Computed values

DFT (r2SCAN) predicts that Hf$_{2}$ZrN in P6$_{3}$/mmc, no. 194 has a V/N of 18 Å³ per atom.
r²SCAN+rVV10 gives Bi$_{2}$Si$_{3}$O$_{9}$ in P6$_{3}$/m, no. 176 a V/N of 13 Å³ per atom.